Calculated properties

Within r2SCAN, the CaIr$_2$GaSi(100) surface in P4/nmm, tetragonal (thickness t = 8.2 Å) is found to have a mean nearest-neighbor separation of 2.517 Å, a film thickness (nucleus to nucleus) of 6.309 Å and a shortest interatomic distance of 2.328 Å.
Within r2SCAN, the (100) surface of Sr3Au2In7 in C2/m (5.0 Å film) is found to have a mean nearest-neighbor separation of 2.971 Å, a film thickness (nucleus to nucleus) of 3.406 Å and a shortest interatomic distance of 2.733 Å.
Within PBEsol, a (100)-oriented film of Sr$_2$In$_2$O$_5$ (about 14 Å thick, orientation given in the ordered crystal's axes, with lead in place of the outermost strontium) is found to have a mean nearest-neighbor separation of 2.219 Å, a z$_{max}$ − z$_{min}$ of the atomic positions of 12.49 Å and a shortest interatomic distance between a substituted site and the remainder of the film of 2.494 Å.
the Ba$_5$Sr$_4$Mg(101) surface in P4/mmm, tetragonal (thickness t = 8.6 Å) was studied in r2SCAN, where its mean nearest-neighbor separation equals 4.104 Å, its film thickness (nucleus to nucleus) equals 8.551 Å and its shortest interatomic distance equals 3.785 Å.